First-principles data

crystal  space group  system  theory  result
trigonal SrCoAsO6  #149  -  PET-OMat-S+D3(BJ) (machine-learned potential)  Voigt–Reuss–Hill shear modulus 42.02 GPa; VRH-averaged elastic modulus E 111.3 GPa; C11 202.9 GPa; C12 106.5 GPa; C13 60.94 GPa; C33 130.2 GPa
tetragonal Ti2TaMn3 (101)  #123  11.3 Å thick film  PET-OMat-S (machine-learned potential)  surface energy σ 2.52 J/m2